Calculated properties

Calculations on substitutional Pb on the Ge site (Pb_{Ge}) in IrTiGe (P6̄2c) (1 out of 12) with SCAN+rVV10 (remark: doubtful: it includes the strain energy of another functional's geometry) yield a substitution energy E_sub of 1.9 eV.

With OFR2, we obtain for substitutional Ag on the Hf site (Ag_{Hf}) in Ni₂HfSi₂ (I4/mmm) (1 out of 5) (remark: doubtful: it includes the strain energy of another functional's geometry) a substitution energy E_sub of 3.6 eV.

With HSE06, we obtain for substitutional La on the Sr site (La_{Sr}) (15-fold site) in Ga₄Ir₂Sr₃ (C2/m) (1 out of 12) a substitution energy E_sub of -0.9 eV.

Calculations on substitutional Se on the N site (Se_{N}) in Ba₃NF₃ (P2₁/m) (1 out of 4) with HSE06 yield a substitution energy E_sub of -1.9 eV.

Calculations on substitutional Ba on the Rb site (Ba_{Rb}) in AgPdRb₂F₆ (I4/mmm) (1 out of 6) with PET-OMat-S (machine-learned potential) yield a substitution energy E_sub of -2.9 eV.

Calculations on substitutional Ag on the Cu site (Ag_{Cu}) in CuZrGe (P4/nmm) (1 out of 8) with HSE06 yield a substitution energy E_sub of 0.7 eV.

Calculations on substitutional Zn on the Al site (Zn_{Al}) in AlCa₂O₄ (I4/mmm) (1 out of 5) with GAM (remark: doubtful: it includes the strain energy of another functional's geometry) yield a substitution energy E_sub of 5.5 eV.

Calculations on Te substituting for Se in BaAg2SnS2Se2 (C2) (1 in 8) with r2SCAN yield a substitution energy E_sub of 0.6 eV.

Calculations on substitutional S on the Se site (S_{Se}) in ordered Mg₀.₇₅Hg₀.₂₅Se (P4̄3m) (1 out of 16) with r2SCAN yield a substitution energy E_sub of -0.3 eV.

With rev-vdW-DF2, we obtain for As substituting for Ge in GeSi4 (I41/a) (1 in 8) (remark: doubtful: it includes the strain energy of another functional's geometry) a substitution energy E_sub of 0.6 eV.

With MS-B86bl, we obtain for Ti substituting for Mo in MoCoNi2Si5 (I-4m2) (1 in 5) (remark: doubtful: it includes the strain energy of another functional's geometry) a substitution energy E_sub of -1.7 eV.

Calculations on substitutional In on the Sn site (In_{Sn}) in Sn₂Pd₉Pt (P4/mmm) (1 out of 4) with r2SCAN+SOC (remark: doubtful: it includes the strain energy of another functional's geometry) yield a substitution energy E_sub of -0.1 eV.